{"compound": "trigonal In4P2AsSb", "space_group": "P3m1", "system": "-2% biaxial strain in the (0001) plane", "method": "DFT (PBEsol)", "remark": "without LO-TO splitting", "top zone-centre optical mode [1/cm]": 318}